compound  symmetry  system  functional  remark  result  measured
ScF$_{3}$  Pm$\bar{3}$m, #221  Zr$_\text{Sc}$, 1-in-8 replacement  PBE  -  net spin moment of the cell 1 μB; largest spin moment on one atom 0.231 μB  -
ordered MgTe$_{0.25}$Se$_{0.75}$  P$\bar{4}$3m, #215  -  r2SCAN+D3(BJ)  -  hole mass (harmonic mean over directions) 0.540 m_e  -
Hf$_{6}$ZrTiN$_{8}$  Fm$\bar{3}$m, #225  -  PET-OMat-S (machine-learned potential)  -  formation energy -1.80 eV/atom  -
Ni$_{3}$Sn$_{4}$ (001) surface  C2/m, #12  d$_{slab}$ = 5.0 Å  PBEsol  -  density of states within about 0.2 eV of the Fermi level 0.715 states/eV per atom  -
GeSi$_{2}$N$_{4}$  Pm, #6  -  HSE06  -  calculated widest gap near the Fermi level 5.070 eV; calculated gap between filled and empty levels 5.070 eV  -
AuCu3-type ScIn$_{3}$ (111) surface  -  d$_{slab}$ = 10.3 Å  r2SCAN  -  calculated band gap 0.00 eV  -
ordered Ge$_{1.5}$Si$_{1.5}$N$_{4}$  P$\bar{6}$, #174  O$_\text{N}$ (next to 2 Ge and 1 Si), 1-in-16 replacement  MACE-MPA-0 (machine-learned potential)  -  substitution energy -1.70 eV  -
zinc-blende AlAs  F-43m  (110) surface, 14.1 Å film  r2SCAN+D3(BJ)  -  ionization energy 5.61 eV  AlAs (F-43m): ionisation energy 6 eV
hcp Re  P63/mmc  Fe substituting for Re, 1 in 36  PBEsol  -  density of states within about 0.4 eV of the Fermi level 0.831 states/eV per atom  -
ZnCr$_{2}$O$_{4}$  I4$_{1}$/amd, #141  -  HSEsol  -  calculated widest gap near the Fermi level 4.082 eV; calculated gap between filled and empty levels 4.082 eV; largest spin moment on one atom 2.453 μB  -
Y$_{3}$Au$_{3}$Sb$_{4}$  I$\bar{4}$3d, #220  Hg$_\text{Au}$, Hg doping level: 16.7%  r2SCAN  -  calculated widest gap near the Fermi level 0.564 eV; calculated gap between filled and empty levels 0.000 eV  -
Sn$_{2}$Ge$_{2}$Te$_{3}$Se  Cm, #8  -  PBE  -  volume 30.2 Å³/atom  -
HgMgS2  P3m1  -  MACE-MPA-0 (machine-learned potential)  -  volume 25.1 Å³/atom  -
beta-BiF$_{3}$ (001) surface  -  d$_{slab}$ = 7.6 Å  WC  -  electron affinity 3.07 eV  -
Mn$_{3}$Sn (0001) surface  P6$_{3}$/mmc, #194  d$_{slab}$ = 8.6 Å  optB86b-vdW  doubtful: it includes the strain energy of another functional's geometry  surface energy 1.95 J/m2  -
YTe  P63/mmc  -  PBE  -  formation energy -1.35 eV/atom  -